In8PAs3Sb4 (space group Cm), Ge substituting for Sb (site 2 of 4), 1 in 12; r²SCAN+D3(BJ) (remark: doubtful: it includes the strain energy of another functional's geometry); substitution energy 0.72 eV
orthorhombic ZnSiN$_{2}$, point defect Ge$_\text{N}$ (site 2 of 2), 1 in every 16 substituted; HSE; substitution energy 6.64 eV
palladium platinum nickel germanide (PdPt$_{2}$NiGe$_{2}$) (space group P3m1), point defect Cu$_\text{Pt}$ (next to 4 Ge, 3 Pd and 3 Pt), 1 in every 12 substituted; r²SCAN+SOC; substitution energy 1.11 eV
Cu-Zn-Sn compound Cu$_{4}$ZnSn (space group F$\bar{4}$3m), point defect As$_\text{Sn}$, 1 in every 4 substituted; GGA-PBEsol (remark: doubtful); substitution energy 0.62 eV
In5Al3As8 (space group Cm), Fe substituting for Al (site 2 of 3), 1 in 6; r²SCAN+rVV10 (remark: doubtful: it includes the strain energy of another functional's geometry); substitution energy 2.00 eV
chalcopyrite ZnGeAs$_{2}$ (space group I$\bar{4}$2d), point defect In$_\text{Ge}$, 1 in every 10 substituted; rev-vdW-DF2 (remark: doubtful: it includes the strain energy of another functional's geometry); substitution energy 0.09 eV
Mg-Sn compound MgSn$_{2}$ (space group R32), point defect Mn$_\text{Mg}$, 1 in every 8 substituted; r²SCAN (remark: doubtful: it includes the strain energy of another functional's geometry); substitution energy 0.49 eV
monoclinic wolframite ScNbO$_{4}$, point defect In$_\text{Sc}$, 1 in every 4 substituted; HSE; substitution energy 5.47 eV
La2AsBi (space group R-3m), Sn substituting for Bi, 1 in 7; r²SCAN+SOC (remark: doubtful: it includes the strain energy of another functional's geometry); substitution energy 1.24 eV
Hf3TiO8 (space group P-43m), P substituting for O (3-fold site), 1 in 16; r²SCAN; substitution energy 8.75 eV
In$_{5}$AlAs$_{2}$Sb$_{4}$ (space group P1), point defect Te$_\text{Sb}$ (site 2 of 4), 1 in every 12 substituted; SevenNet-l3i5 (machine-learned potential); substitution energy -0.28 eV
c-Zr$_{3}$N$_{4}$ (space group I$\bar{4}$3d), point defect Sn$_\text{Zr}$, 1 in every 12 substituted; PET-OMAD-S+D3(BJ) (machine-learned potential); substitution energy 5.67 eV
Ca-Pt-Cu-Ga compound Ca$_{2}$Pt$_{3}$CuGa$_{4}$ (space group P$\bar{4}$m2), point defect La$_\text{Ca}$, 1 in every 8 substituted; GGA-PBEsol; substitution energy -0.57 eV
Bi$_{4}$As$_{2}$S$_{3}$ (space group P$\bar{3}$m1), point defect Ge$_\text{As}$, 1 in every 8 substituted; r²SCAN+D3(BJ); substitution energy 1.40 eV
Ga$_{4}$NP$_{2}$As (space group Cm), point defect Si$_\text{N}$, 1 in every 4 substituted; GGA-PBEsol; substitution energy 0.98 eV
Pd-Al compound Pd$_{6}$Al$_{5}$ (space group C2/m), point defect Cu$_\text{Pd}$ (13-fold site), 1 in every 18 substituted; r²SCAN+SOC (remark: doubtful: it includes the strain energy of another functional's geometry); substitution energy 1.19 eV
Zr-Ni-Au compound Zr$_{2}$Ni$_{2}$Au (space group P4/mbm), point defect Ti$_\text{Zr}$, 1 in every 12 substituted; HSE; substitution energy 0.47 eV
hafnium zirconium titanium nitride (Hf$_{2}$ZrTiN$_{4}$) (space group P3m1), point defect O$_\text{N}$ (next to 6 Hf), 1 in every 16 substituted; TM (remark: doubtful: it includes the strain energy of another functional's geometry); substitution energy -1.62 eV
tin germanide (SnGe$_{9}$) (space group I$\bar{4}$m2), point defect Si$_\text{Sn}$, 1 in every 5 substituted; r²SCAN+SOC (remark: doubtful: it includes the strain energy of another functional's geometry); substitution energy -0.22 eV
chalcopyrite CuGaSe$_{2}$, point defect Bi$_\text{Se}$, 1 in every 16 substituted; HSE (remark: doubtful: it includes the strain energy of another functional's geometry); substitution energy 2.47 eV
Ti2Rh (space group I4/mmm), Si substituting for Ti, 1 in 18; HSE; substitution energy -0.44 eV
zincblende ZnS (space group F$\bar{4}$3m), point defect Ir$_\text{Zn}$, 1 in every 16 substituted; r²SCAN; substitution energy 3.64 eV
InVSe2 (space group P-6m2), Cd substituting for In, 1 in 9; GGA-PBEsol; substitution energy 0.14 eV
Sr-Pt-Ga-Bi compound Sr$_{2}$Pt$_{4}$Ga$_{3}$Bi (space group C222), point defect Sn$_\text{Ga}$ (4-fold site), 1 in every 9 substituted; r²SCAN; substitution energy 0.13 eV